{"compound": "In8P3As2Sb3", "space_group": "#6", "method": "vdW-DF-C09", "remark": "doubtful: it includes the strain energy of another functional's geometry", "E_form [eV atom⁻¹]": -0.10}
{"compound": "Cu4SbAs", "space_group": "#99", "system": "Ga_As, 1 in 4", "method": "PBE", "substitution energy [eV]": -0.06}